Calculated properties

r²SCAN predicts that Cd3Pd2Y12 [I4/mmm, No. 139] has a largest atomic moment of 0.09 μB, a magnetisation of 0.04 T, a size of the spin polarisation at Fermi level of 12 % and a lead of parallel spins over the best other order of 8 meV per magnetic atom.
r²SCAN+rVV10 gives AgTlPo [Pnma] a net magnetic moment of 0.0 μB per atom.